Calculated properties

Crystal  Symmetry  Functional  Rigidity modulus [GPa]  Elastic modulus (E) [GPa]  Transverse contraction ratio  D_calc [g/cm³]  Bulk modulus [GPa]  Universal anisotropy index A^U  measured
Al5Y2Zn12  R-3m, #166  r2SCAN  37.1  97.7  0.32  5.96  89.5  0.03  -
AgBiZn  C2/m, #12  r2SCAN+rVV10  17.7  48.1  0.36  9.53  53.7  1.8  -
AgBi3Te5  C2/m, #12  r2SCAN+rVV10  15.5  40.9  0.32  7.67  36.5  1.2  -
Pb2NdAl3O8  Pn-3m  r2SCAN  49.5  129  0.30  5.86  107  0.65  -
ScTe2  Immm, #71  r2SCAN+rVV10  28.5  72.9  0.28  6.15  54.8  2.1  -
Ca2Ni16Zn  R3m, #160  r2SCAN  79.2  202  0.28  7.61  151  0.05  -
GeY  Cmcm, #63  r2SCAN  57.2  139  0.22  5.87  82.0  0.30  -
M'-type lutetium orthotantalate  -  r2SCAN  70.1  179  0.28  9.77  115  1.3  LuTaO4 (phase not stated): density = 9.75 g/cm³
B4Mo2Ta  Immm, #71  r2SCAN  216  529  0.23  10.1  322  0.15  -
BiGaS5Sr2  Cmc2_1, #36  r2SCAN+rVV10  26.6  68.0  0.28  4.68  50.9  0.74  -
CoCuHf2  P4/mmm, #123  r2SCAN  63.5  166  0.31  12.2  142  0.18  -
Al4HoNi  Cmcm, #63  r2SCAN  66.6  164  0.23  5.44  102  0.35  -
CuMg4  I4/m, #87  r2SCAN  23.5  60.5  0.29  2.75  47.0  4.5  -
CN4O3Sc8  R-3m, #166  r2SCAN  152  363  0.20  4.34  199  0.00  -
CCrMoSi2Y2  Cm, #8  r2SCAN  79.9  198  0.24  5.54  124  0.38  -
C15La12Mn5  P-62m, #189  r2SCAN  50.6  129  0.28  6.20  96.5  0.87  -
LaNiPRhSn  P4/nmm, #129  r2SCAN  48.0  128  0.33  8.11  128  0.27  -
Y4Se3S  Cmmm  r2SCAN  40.1  104  0.30  5.57  84.6  2.6  -
TaNi2Zn  Fm-3m  r2SCAN  57.0  157  0.37  11.8  209  1.9  -
CaRb2Se4Th  P2/m, #10  r2SCAN+rVV10  21.7  54.3  0.25  4.92  36.6  0.66  -
CuNa5O2Te  P4/mmm, #123  r2SCAN  16.8  43.7  0.30  3.06  35.6  0.62  -
AuY3Zn  Cmcm, #63  r2SCAN  31.2  80.8  0.30  7.02  65.6  0.36  -
PdSSn  Pca2_1, #29  r2SCAN  50.5  131  0.29  7.26  104  0.29  -
Ba3Ir2O9Y  P-3m1, #164  r2SCAN  79.0  204  0.29  8.13  162  0.06  -
CuGaSc2  P4/mmm, #123  r2SCAN  50.5  128  0.27  5.19  91.1  0.63  -
Cu2Se2TeZr  C2/m, #12  r2SCAN  26.2  67.9  0.29  6.27  53.4  0.51  -
SrCa3Rh  Pm  r2SCAN  11.0  28.2  0.28  2.94  20.9  0.35  -
CaH4MgNi  P2_13, #198  r2SCAN  32.6  80.6  0.24  2.81  50.9  0.01  -
MnO12TiV4  C2, #5  r2SCAN+U  32.9  81.6  0.24  3.33  48.4  1.1  -
CuLa2NRu  P4/mmm, #123  r2SCAN  42.0  111  0.32  7.28  98.6  2.3  -
InRh4TiZn2  P4/mmm, #123  r2SCAN  85.2  223  0.31  10.2  196  0.29  -
SrFe2AsN  Cmcm  r2SCAN  68.3  166  0.21  6.15  96.4  0.30  -